Simulation summary

crystal; symmetry; system; functional; remark; result
InGaSe2; P4/mmm; (110) surface, 5.7 Å film; PBEsol+D3(BJ); -; average DOS within approximately ±0.2 eV of the Fermi level 0.337 states/eV per atom
rhombohedral Al4P3As; R3m, No. 160; Se_{P} center (site 2 of 3), on 1 of 12 sublattice sites; PBE; doubtful; "total spin moment ms of the cell 0.334 μB; largest local magnetic moment (spin contribution) 0.007 μB"
black arsenic; -; V_{As}^× center, cell size N_atoms = 24; r2SCAN; -; average DOS within approximately ±0.4 eV of the Fermi level 0.195 states/eV per atom
WMoS3Se; P3m1; Sb substituting for Mo, 1 in 4; PBE+D3(BJ); -; largest local magnetic moment (spin contribution) 0.200 μB
LaPt2GeSi; Pmm2; (010) surface, 15.1 Å film; r2SCAN; -; WF 4.1 eV
(11-20) rhombohedral NiAgAl2 surface; R-3m, No. 166; film thickness 8.4 Å; PBEsol; -; "mean distance to the closest neighbouring atom 2.492 Å; z_max − z_min of the slab's atomic positions 7.216 Å; min. internuclear distance 2.325 Å"
hexagonal SnGe3; P6_3mc, No. 186; V_{Ge}^× center (next to 3 Ge and 1 Sn), cell size N_atoms = 32; PBE; -; "avg. 1NN radial relaxation around the defect (+ outward, − inward) -0.080 Å; maximum displacement of a host atom from its unrelaxed position 0.700 Å"
tetragonal Mg2AlN2I; I-4m2, No. 119; Li_{Mg} center (4-fold site), on 1 of 10 sublattice sites; r2SCAN; -; "total spin moment ms of the cell 0.936 μB; largest local magnetic moment (spin contribution) 0.125 μB"